Computed values

When the gas-phase dissociative electron attachment e⁻ + SiHF2Br → SiF2Br + H⁻ is calculated with CCSD(T)//ωB97X-D3(BJ) (remark: not checked against measurements), the Eth (thermochemical, 0 K) is 3.38 eV.